Task: estimate the DD-RSH-CAM result for CsZnSbCl6 (P312).
Answer: theoretical smallest direct gap 5.773 eV

Task: estimate the HSE06 hybrid DFT result for SrMgO2 (I41/amd).
Answer: theoretical smallest direct gap 4.903 eV

Task: estimate the GW (G0W0 from r2SCAN) result for Zn4HgS5 (R3m).
Answer: theoretical smallest direct gap 1.931 eV

Q: What does r2SCAN meta-GGA give for In4P2AsSb (I-42m)?
A: The theoretical smallest direct gap is 0.326 eV.

Q: What does HSE06 hybrid DFT give for Ca2BiTaO6 (R-3)?
A: The theoretical smallest direct gap is 3.439 eV.

Task: estimate the HISS result for HgHfCl6 (R-3).
Answer: theoretical smallest direct gap 3.976 eV

Task: estimate the PBE0 result for Cs2Na2OAt2 (I4/mmm).
Answer: theoretical smallest direct gap 3.055 eV, isotropic shear modulus μ (Hill approximation) 4.46 GPa, Hill Young's modulus EH 11.79 GPa, c11 22.07 GPa, c12 21.25 GPa and c13 2.30 GPa

Q: What does DD-r2SCANH give for indium orthovanadate (Cmcm) (under biaxial strain of +1.5% in the (100) plane)?
A: The theoretical smallest direct gap is 5.901 eV.